DFT results

crystal, system, theory, remark, result
α-cristobalite SiO2(101) with 4.9 single silanols per nm², "surface O atom (bonded to 2 Si, and to La of the adsorbate; 1.7 Å below the adsorbate-free surface's top heavy atom) beside the adsorbed product of the step La-O-H* + Hf(NMe2)4 → La-O-Hf(NMe2)3* + HNMe2 (earlier: LaCp3 binds at O-H and loses Cp as CpH, then H2O replaces the grafted group's Cp with OH, releasing CpH (twice)), coverage 0.61 per nm²", r2SCAN+rVV10, the product may have lower forms, distance from O to its nearest bonded Si neighbour 1.63 Å; maximum O–Si bond length 1.64 Å; d(O–La_ads) 2.78 Å
"Si(100)-(2×1), with one OH and one H on each dimer, and every OH on the same side of the row", "surface O atom (bonded to 2 Si; accepting an H bond from O; 0.9 Å below the adsorbate-free surface's top heavy atom) beside reacted XeF2 (split into Xe (with no bond to the surface) and 2 × F (on Si)), coverage 0.85 per nm²", r2SCAN+rVV10, other products may be lower, "distance from O to its nearest bonded Si neighbour 1.64 Å; maximum O–Si bond length 1.67 Å; H-bond distance as acceptor, measured to the H on the donor O 2.21 Å"
"bare CoSi2(111), ending in a Si-Co-Si trilayer", "O atom (bonded to 2 Si and Co of the surface) of reacted O3 (split into 2 × O (on Si) and O (on Co and Si)), coverage 0.91 per nm²", r2SCAN+rVV10, other products may be lower, d_min(O_ads–Si_surf) 1.66 Å; longest O–Si(surf) bond length 1.76 Å; r(O_ads–Co_surf) 1.99 Å; vertical position with respect to the top non-H surface atom prior to adsorption 0.0 Å
clean surface of InGaZnO₄ in the amorphous phase, "surface O atom (bonded to 2 Si of the adsorbate; 0.7 Å above the adsorbate-free surface's top heavy atom) beside reacted Si2H6 (split into H3OSi (with O from the slab, with no bond to the surface) and SiH3 (on O)), adsorbed at a surface density of 0.86 × 10¹⁴ per cm²", r2SCAN+rVV10, "one small patch, and a learned potential made the glass; other products may be lower", length of the shortest oxygen–silicon bond to the adsorbate 1.63 Å; longest O–Si bond length to the adsorbate 1.64 Å